Computed values

r2SCAN meta-GGA run on TbInSiO5 (P21/c) finished: density = 6.43 g cm⁻³, ΔE vs. competing phases = 23 meV per atom
r2SCAN+rVV10 run on Be₂ZnSe₃ (Cc, #9) finished: V/N = 18.7 Å³/atom
r2SCAN meta-GGA run on Y4Ge (P21/c) finished: ΔE_f = -0.45 eV/atom
r2SCAN meta-GGA run on Sn₃LaSi₃ (R3̄, #148) finished: theoretical bandgap = 0.00 eV
r2SCAN meta-GGA run on Zn2NCl (Pna21), (100) surface finished: surface formation energy = 0.73 J m-2
r2SCAN+rVV10 run on Mn₃MoNbP₅ (P6̄m2, #187) finished: total magnetic moment per atom = 0.00 μB per atom
DFT (PBEsol) run on Be₂As₂O₇ (P1̄, #2) finished: total magnetic moment per atom = 0.00 μB per atom
r2SCAN meta-GGA run on MnIrB (Pnma) finished: total magnetic moment per atom = 0.00 μB per atom